First-principles data

According to r2SCAN+rVV10, Y-substituted perovskite BaTiO₃ (1 Y_Ti + 1 H_i per 8 f.u.) (lowest-energy configuration found, zero stress, space group P1, pseudocubic axes with a ≤ b ≤ c) (remark: not checked against measurements; includes local shifts around the defects) has a mean polar displacement Δ_Ti along a of 0.012 Å, an average polar shift of Ti in the b direction of 0.102 Å and a c component of the average Ti polar displacement of 0.175 Å.
At the PBEsol level, a perovskite CaTiO₃ supercell of 8 formula units with 2 Ca replaced by Nd and another 1 Ca removed (lowest-energy ordering among those sampled, stress-free, SG Pmm2, pseudocubic lattice parameters ordered a ≤ b ≤ c) (remark: not checked against measurements; the perovskite cell's tilts and polarity may come from its cation order; includes local shifts around the defects) shows a mean polar displacement Δ_Ti along a of 0.000 Å, an average polar shift of Ti in the b direction of 0.000 Å and a c component of the average Ti polar displacement of 0.146 Å.
According to r2SCAN+rVV10, a (110) superlattice of perovskite BaTiO3 and BaZrO3 (3 and 1 cation planes in turn, stress-free, space group Pmm2, pseudocubic axes a ≤ b) (remark: not checked against measurements) has a mean polar displacement Δ_Ti along a of 0.000 Å, an average polar shift of Ti in the b direction of 0.000 Å and a c component of the average Ti polar displacement of 0.196 Å.
According to LDA, Ruddlesden-Popper Sr5Ti4O13 with 1 Ba for Sr in 2 formula units (stress-free, space group C2, the ideal Ruddlesden-Popper cell's axes a ≤ b) (remark: not checked against measurements; functionals disagree on whether it's polar; includes local shifts around the defects) has a mean polar displacement Δ_Ti along a of 0.000 Å, an average polar shift of Ti in the b direction of 0.000 Å, a c component of the average Ti polar displacement of 0.001 Å and an ionic dipole moment per unit volume from formal charges of 0.4 μC cm⁻².